DFT results

According to LAK on r2SCAN geometries, an In atom (bonded to 5 O; 3.96 Å from the defect) at interstitial H (charge -1; as H on metal; nearest metals In at 1.8 Å, In at 1.9 Å, In at 2.6 Å, Zn at 3.2 Å and In at 3.6 Å) in a-InGaZnO₄ (cooling rate 270 K/ps) (remark: such values missed their lab check, which had only other elements; a learned potential made the glass; usually not the lowest form at this charge) has a C_Q(¹¹⁵In) of 230 MHz.
According to r2SCAN, an In atom (bonded to 4 O; to 5 O without the defect; 2.58 Å from the defect) at an O vacancy (charge 0; the missing O was bonded to 4 In; nearest metals In at 1.8 Å, In at 2.0 Å, In at 2.6 Å, In at 3.0 Å and In at 3.7 Å) in amorphous In₂O₃ (remark: such values missed their lab check, which had only other elements; a learned potential made the glass; it may ionize in a larger cell) has a C_Q(¹¹⁵In) of 287 MHz and an electric field gradient asymmetry parameter of 0.83.
At the HSE06 on r2SCAN geometries level, an In atom (bonded to 6 O; 3.55 Å from the defect) at an O vacancy (charge +2; the missing O was bonded to 4 In; nearest metals In at 1.8 Å, In at 2.3 Å, In at 2.7 Å, In at 2.7 Å and In at 3.4 Å) in amorphous In-Zn oxide (In:Zn = 1:1) (remark: such values missed their lab check, which had only other elements; a learned potential made the glass; the structure isn't a minimum in HSE06; includes a lasting rearrangement of the glass) shows a C_Q(¹¹⁵In) of 224 MHz.
According to LAK on r2SCAN geometries, an In atom (bonded to 6 O; 3.73 Å from the defect) at an O vacancy holding one H (charge +1; as H on metal; the missing O was bonded to 4 In; nearest metals In at 2.1 Å, In at 2.2 Å, In at 2.3 Å, In at 2.6 Å and In at 3.5 Å) in amorphous In-Ga-Zn oxide (In:Ga:Zn = 10:1:1) (remark: such values missed their lab check, which had only other elements; a learned potential made the glass) has a C_Q(¹¹⁵In) of 152 MHz.
At the r2SCAN level, an In atom (bonded to 6 O; 3.90 Å from the defect) at an O vacancy holding two H (charge +2; as one H on metal and a hydroxyl; the missing O was bonded to 4 In and 1 Zn; nearest metals Zn at 2.0 Å, In at 2.3 Å, In at 2.6 Å, In at 2.7 Å and In at 2.8 Å) in amorphous indium zinc oxide with an atomic In:Zn ratio of 5:1 (remark: such values missed their lab check, which had only other elements; a learned potential made the glass) shows a C_Q(¹¹⁵In) of -163 MHz and an electric field gradient asymmetry parameter of 0.29.